Computed values

r²SCAN with HSE06 band edges predicts that Li on Zn's site in Zn2BeO3 [Imm2] (remark: further charges may be stable) has an E$_{ZPL}$ (electron capture, initial charge 0) of 2.80 eV, a reorganization energy for electron capture by the q = 0 defect of 1.04 eV, a mean phonon energy ħω for electron capture at q = 0 of 72 meV, a lower bound to the Huang-Rhys S factor for electron capture at a centre in charge state 0 of 14.5, a classical electron capture barrier for charge state 0 of 0.75 eV and a vertical emission energy for radiative electron capture by the 0 state of 1.76 eV.
r2SCAN predicts that Ca$_{2}$RuO$_{4}$ (100) [Pbca, orthorhombic] (O termination above O and Ca$_{2}$Ru) has a local moment on the ruthenium atoms nearest the surface of 1.10 Bohr magnetons.
r²SCAN+rVV10 gives Y$_{2}$Se$_{2}$S (101) [Immm, orthorhombic] (YSe termination above S, from the bulk band edges) an E$_{vac}$ − E$_{CBM}$ of 3.3 eV.
r²SCAN+rVV10 predicts that a random substitutional alloy of W(Te$_{1-x}$Se$_{x}$)$_{2}$ (x = 0.3665) [P6$_{3}$/mmc, hexagonal] has a mean separation between nearest-neighbor tungsten and tellurium atoms of 2.72 Å and a mean separation between nearest-neighbor tungsten and selenium atoms of 2.54 Å.
RPA+ on r²SCAN's orbitals gives C migration by the interstitial mechanism in ZrSiO4 (zircon-type, charge -2) (remark: this method missed its lab check) a diffusion barrier along [1 0 0] of 1.46 eV.
r²SCAN with HSE06 band edges predicts that a vacancy on the La sublattice in La(CN$_{2}$)Cl [P2$_{1}$/m, monoclinic] (in equilibrium with the phases into which the crystal would decompose) has a ΔH$_{f}$ (E$_{F}$ = E$_{VBM}$ + E$_{g}$/2) of 5.46 eV.
r2SCAN gives LuCu$_{2}$O$_{4}$ (211) [I4$_{1}$/a, tetragonal] (O termination above Cu, from the bulk band edges) an E$_{vac}$ − E$_{CBM}$ of 5.2 eV.
HSE06 gives the (010) facet of BaMoO$_{3}$(SeO$_{3}$) [P2$_{1}$/c, monoclinic] (a half layer of O termination above O, Mo, a half layer of O and Se, from the bulk band edges) an ionization potential (IP) of 8.7 eV.
HSE06 gives ordered Cd$_{0.6}$Zn$_{0.4}$Te$_{0.2}$Se$_{0.8}$ (010) [Imm2, orthorhombic] (Se termination above Zn, from the bulk band edges) an ionization potential (IP) of 5.7 eV.
HSE06 predicts that Li on the In site in orthorhombic LiInSe$_{2}$ has a (−2/0) level relative to the valence band maximum of 1.38 eV and a (−2/0) level's depth below the conduction band minimum of 1.27 eV.
r²SCAN+rVV10 with HSE06 band edges gives Cd on the In site in CdIn$_{4}$As$_{4}$S [R3m, rhombohedral] (site 3a at 0 0 0.4) a (−1/0) level relative to the valence band maximum of 0.04 eV and a (−1/0) level's depth below the conduction band minimum of 0.44 eV.
r²SCAN with HSE06 band edges gives a vacancy on the Na sublattice in elpasolite Cs$_{2}$NaScF$_{6}$ [Fm$\bar{3}$m, cubic] (remark: further charges may be stable) a number of unpaired spins in charge state 0 of 1 and a number of unpaired spins in charge state -1 of 0.00.